With PBE, we obtain for the (010) surface of orthorhombic MgGeN2 in Pna21 (16.6 Å film) (remark: doubtful: it includes the strain energy of another functional's geometry) a γ_surf of 1.69 J m⁻².
Calculations on the (11-20) face of alpha-GeTe (film thickness 6.2 Å) with PBEsol yield a γ_surf of 0.45 J m⁻².
When InAs (F-43m) is measured, the surface energy is 0.43 J/m² (single crystal, (110) face, indentation). Calculations on the (001) face of rock-salt InAs (film thickness 11.5 Å) with LDA (remark: doubtful: it includes the strain energy of another functional's geometry) yield a γ_surf of 0.46 J m⁻².
With PBE+U, we obtain for the (11-20) face of O3-NaCoO2 in R-3m, rhombohedral (film thickness 7.2 Å) (remark: doubtful: it includes the strain energy of another functional's geometry) a γ_surf of 1.95 J m⁻².
Calculations on the (110) face of Ba2YTaO6 in Fm-3m, cubic (film thickness 8.9 Å) with PBEsol yield a γ_surf of 1.39 J m⁻².
With SevenNet-0+D3(BJ) (machine-learned potential), we obtain for the (11-20) face of YNaOS in P3m1, trigonal (film thickness 8.5 Å) a γ_surf of 0.54 J m⁻².
Calculations on the (001) surface of orthorhombic PtSi in Pnma (6.0 Å film) with MACE-MPA-0 (machine-learned potential) yield a γ_surf of 1.27 J m⁻².
Calculations on the (101) surface of CuO in P42/mmc (7.6 Å film) with PET-MAD-S 1.6 (machine-learned potential) yield a γ_surf of 0.80 J m⁻².
Calculations on the (001) face of alpha-PbO2-type SnO2 in Pbcn, orthorhombic (film thickness 5.2 Å) with rigid-ion Morse (force field) yield a γ_surf of 1.89 J m⁻².
With PBE, we obtain for the (10-10) face of ZrGe in P63/mmc, hexagonal (film thickness 9.9 Å) a γ_surf of 1.14 J m⁻².
Calculations on the (11-20) face of WN2 in P63/mmc, hexagonal (film thickness 7.3 Å) with SevenNet-0 (machine-learned potential) yield a γ_surf of 1.58 J m⁻².
With PBEsol, we obtain for the (010) surface of TiGeSi in C2/c (16.7 Å film) a γ_surf of 1.72 J m⁻².
Calculations on the (11-20) surface of α-Mg3Bi2 in P-3m1 (9.4 Å film) with PBE yield a γ_surf of 0.41 J m⁻².
Calculations on the (100) surface of Sr2Pt2Cd in Immm (6.8 Å film) with PBEsol yield a γ_surf of 0.88 J m⁻².
With PBE, we obtain for the (110) face of full-Heusler VMn2Si (film thickness 7.9 Å) (remark: doubtful: it includes the strain energy of another functional's geometry) a γ_surf of 2.65 J m⁻².
Calculations on the (111) face of AuCu3-type LaPd3 (film thickness 9.6 Å) with optB88-vdW yield a γ_surf of 1.32 J m⁻².
With PBE, we obtain for the (100) surface of TaNbN2 in Imm2 (4.4 Å film) a γ_surf of 2.99 J m⁻².
With PBE, we obtain for the (11-20) face of MgZnO2 in P3m1, trigonal (film thickness 6.5 Å) (remark: doubtful: it includes the strain energy of another functional's geometry) a γ_surf of 1.13 J m⁻².
With PBEsol+D3, we obtain for the (001) face of CsGaS2-mC16 in C2/c, monoclinic (film thickness 16.6 Å) (remark: doubtful: it includes the strain energy of another functional's geometry) a γ_surf of 0.55 J m⁻².
Calculations on the (010) face of TaWGeSi3 in Amm2, orthorhombic (film thickness 6.9 Å) with PBEsol yield a γ_surf of 2.35 J m⁻².
Calculations on the (110) surface of zinc-blende CuCl in F-43m (5.6 Å film) with PBE yield a γ_surf of 0.01 J m⁻².
With PBE, we obtain for the (001) face of SrCuO2 in Cmcm, orthorhombic (film thickness 8.0 Å) a γ_surf of 0.68 J m⁻².
With r2SCAN, we obtain for the (10-10) face of Al5GaN6 in P31m, trigonal (film thickness 9.4 Å) a γ_surf of 2.50 J m⁻².
With PET-OMAD-S (machine-learned potential), we obtain for the (110) face of rock-salt LaAs in Fm-3m, cubic (film thickness 11.0 Å) a γ_surf of 0.91 J m⁻².
Calculations on the (11-20) face of VN in P63mc, hexagonal (film thickness 7.4 Å) with BLYP yield a γ_surf of 1.19 J m⁻².
Calculations on the (110) surface of InTe in Fm-3m (17.4 Å film) with LDA (remark: doubtful: it includes the strain energy of another functional's geometry) yield a γ_surf of 0.53 J m⁻².
Calculations on the (110) face of In2NP in Pmc21, orthorhombic (film thickness 13.3 Å) with PBEsol yield a γ_surf of 0.68 J m⁻².
Calculations on the (001) face of RuNiGe2 in P21, monoclinic (film thickness 9.5 Å) with PBEsol yield a γ_surf of 2.15 J m⁻².
With PET-OMAD-S (machine-learned potential), we obtain for the (11-20) face of PtAu in P-6m2, hexagonal (film thickness 6.9 Å) a γ_surf of 1.61 J m⁻².
With PBEsol, we obtain for the (100) face of orthorhombic perovskite CaRuO3 (film thickness 11.1 Å) a γ_surf of 1.39 J m⁻².
Calculations on the (010) surface of VMoGe4 in P21/m (6.9 Å film) with r2SCAN (remark: doubtful: it includes the strain energy of another functional's geometry) yield a γ_surf of 1.73 J m⁻².
Calculations on the (11-20) face of GaVC2 in P63mc, hexagonal (film thickness 8.3 Å) with PBEsol yield a γ_surf of 2.00 J m⁻².